Computed values

Zn3In2Se6 (Cm, No. 8) by r²SCAN+rVV10 -> mass per unit volume 5.38 g cm⁻³, ΔE vs. competing phases 16 meV/atom, E_coh per atom 3.15 eV/atom
Ba4Zn4N (I4/mmm, No. 139) by r²SCAN+rVV10 -> mass per unit volume 5.17 g cm⁻³, ΔE vs. competing phases 84 meV/atom, E_coh per atom 2.55 eV/atom, total DOS at the Fermi energy 0.72 per eV per atom
InNbO3 (R-3, No. 148) by r²SCAN+rVV10 -> mass per unit volume 5.05 g cm⁻³, ΔE vs. competing phases 84 meV/atom, E_coh per atom 5.88 eV/atom
Cu2CdSnTe3Se (Cm, No. 8) by r²SCAN -> mass per unit volume 5.92 g cm⁻³, ΔE vs. competing phases 23 meV/atom, E_coh per atom 2.99 eV/atom